rVV10 gives AsFCl2 (space group Cm) (at 3 GPa) (remark: without LO-TO splitting) a highest phonon wavenumber at q = 0 (without LO–TO splitting) of 461 1/cm.